Simulation summary

Compound, Symmetry, Method, Lowest optical phonon at the zone centre (negative if imaginary) [cm⁻¹]
W3MoSe4Te4, Cm, MACE-MPA-0+D3(BJ) (machine-learned potential), 17.58
Ba3GeTe4, P4/mmm, MACE-MPA-0 (machine-learned potential), -138.1